First-principles data

- low-density non-crystalline InGaZnO4 (mass density 4.75 g/cm³), O atom (bonded to 1 In, 1 Ga and 1 Zn; 3.30 Å from the defect) at interstitial H (charge -1; as a hydroxyl; nearest metals Ga at 2.4 Å, Zn at 2.6 Å, In at 2.6 Å, Ga at 3.0 Å and Ga at 3.1 Å): LAK on r²SCAN geometries (remark: such values missed their lab check; a learned potential made the glass; metals trap two of the electrons, and in HSE06 such forms are almost never as stable as charge +1; includes a lasting rearrangement of the glass) NQCC C_Q for ¹⁷O 3.22 MHz